DFT results

## CaGa₃La₂ (space group P4/mmm, #123)
PBEsol results
lowest optical phonon frequency at Γ (imaginary shown as negative): 59.26 cm⁻¹

## orthorhombic black elemental phosphorus, ε_[100] = -1.5%, uniaxial
LDA results
lowest optical phonon frequency at Γ (imaginary shown as negative): 113.8 cm⁻¹

## ClFILa (space group R3m, #160)
HSE06+D3(BJ) results
lowest optical phonon frequency at Γ (imaginary shown as negative): 83.39 cm⁻¹

## Al₂AsIn₂N₃ (space group Pmm2, #25)
SevenNet-l3i5 (machine-learned potential) results
remark: doubtful: it relaxed to a cell whose proportions differ from the given one's by over 8%
lowest optical phonon frequency at Γ (imaginary shown as negative): 70.53 cm⁻¹

## rock-salt chromium monocarbide, (110) biaxial strain, ε = -0.8%
r²SCAN results
lowest optical phonon frequency at Γ (imaginary shown as negative): 434.0 cm⁻¹

## As₂AuBa₂Li (space group P6̄m2, #187), (101̄0) biaxial strain, ε = +2%
r²SCAN results
lowest optical phonon frequency at Γ (imaginary shown as negative): 57.78 cm⁻¹

## CrMn₃Mo₂ (space group R3̄m, #166), (0001) biaxial strain, ε = -0.5%
MACE-MPA-0 (machine-learned potential) results
lowest optical phonon frequency at Γ (imaginary shown as negative): 62.66 cm⁻¹

## Cl₂GaI (space group P1̄, #2)
MACE-MPA-0+D3(BJ) (machine-learned potential) results
lowest optical phonon frequency at Γ (imaginary shown as negative): 34.36 cm⁻¹

## diplatinum silicide (Pt₂Si) (space group Immm, #71), at the lattice parameters of Cu₂Si
PBEsol results
lowest optical phonon frequency at Γ (imaginary shown as negative): 122.4 cm⁻¹

## CGaTi₃ (space group Cmcm, #63), uniaxial [001] strain of -2.4%, laterally clamped
PBEsol results
lowest optical phonon frequency at Γ (imaginary shown as negative): 141.4 cm⁻¹

## Na₂SnSrTe₄ (space group I4̄2m, #121)
HSE12s results
lowest optical phonon frequency at Γ (imaginary shown as negative): 50.06 cm⁻¹

## Sc2ZrN (space group Immm)
HSE06 results
lowest optical phonon frequency at Γ (imaginary shown as negative): 155.3 cm⁻¹